DFT results

KSbS$_2$ (C2/c) / r²SCAN+rVV10 / electron band mass 0.61 m0
Ba$_2$MgSb$_2$ (Cmc2$_1$) / r²SCAN+rVV10 / electron band mass 0.38 m0